{"formula": "NbSi4Ti3", "sg": "Pmmm, No. 47", "case": "(100) plane strained biaxially by -0.75%", "xc": "DFT (PBE)", "lattice parameter along the a axis [Å]": 3.610, "b lattice parameter [Å]": 4.372, "lattice parameter c [Å]": 7.525, "mass density [g/cc]": 4.877, "nearest-neighbor distance averaged over all atoms [Å]": 2.599, "shortest Si nearest-neighbour distance [Å]": 2.580}
{"formula": "SbTe3", "sg": "R3m, No. 160", "case": "at a pressure of 2 GPa", "xc": "DFT (PBEsol)", "lattice parameter along the a axis [Å]": 4.021, "lattice parameter c [Å]": 24.68, "mass density [g/cc]": 7.272, "nearest-neighbor distance averaged over all atoms [Å]": 3.057, "shortest Sb nearest-neighbour distance [Å]": 3.006, "longest Sb–X distance (X = first-shell neighbor) [Å]": 3.059}
{"formula": "KBa4Fe10As10", "sg": "I4/m", "xc": "DFT (PBE)", "lattice parameter along the a axis [Å]": 8.860, "lattice parameter c [Å]": 12.88}
{"formula": "Co2Fe2Ni", "sg": "C2/m, No. 12", "xc": "DFT (PBE)", "lattice parameter along the a axis [Å]": 8.289, "b lattice parameter [Å]": 2.493, "lattice parameter c [Å]": 6.153, "mass density [g/cc]": 8.496, "nearest-neighbor distance averaged over all atoms [Å]": 2.469, "β (conventional cell) [°]": 117.6}
{"formula": "RuW2NbO8", "sg": "Cmmm", "xc": "DFT (PBEsol)", "lattice parameter along the a axis [Å]": 6.858, "b lattice parameter [Å]": 6.908, "lattice parameter c [Å]": 5.587, "mass density [g/cc]": 8.654, "nearest-neighbor distance averaged over all atoms [Å]": 1.974, "shortest Ru nearest-neighbour distance [Å]": 1.945}
{"formula": "Gd12Co6Pb", "sg": "Im-3", "xc": "PBE+U", "lattice parameter along the a axis [Å]": 9.837}
{"formula": "Zr3TiN4", "sg": "R-3m", "case": "-3% biaxial strain in the (0001) plane", "xc": "DFT (PBEsol)", "lattice parameter along the a axis [Å]": 3.070, "lattice parameter c [Å]": 31.73, "mass density [g/cc]": 7.263, "nearest-neighbor distance averaged over all atoms [Å]": 2.196, "shortest Zr nearest-neighbour distance [Å]": 2.236, "longest Zr–X distance (X = first-shell neighbor) [Å]": 2.245}
{"formula": "YSc4N5", "sg": "R-3m", "xc": "DFT (PBE)", "lattice parameter along the a axis [Å]": 3.252, "lattice parameter c [Å]": 39.82, "mass density [g/cc]": 4.627, "nearest-neighbor distance averaged over all atoms [Å]": 2.290}